1. CoCp(CO)2 adsorbed on α-cristobalite SiO2(101) with 4.9 single silanols per nm², molecular adsorption, coverage 0.61 nm⁻²: ωB97M-V//r²SCAN+rVV10 (remark: the same calculation in r2SCAN+rVV10 missed its lab check) adsorption energy (negative if bound) -0.75 eV